r²SCAN+rVV10 gives the etch step (*O)2SiF2 + F(g) → (*O)SiF3 + *O• (F• breaking the Si-O back bond, from the Si side) on α-quartz SiO2(0001) carrying 9.7 F per nm² (in-plane supercell area: 1.44 nm2) a length of the new Si-F bond in the product of 1.57 Å.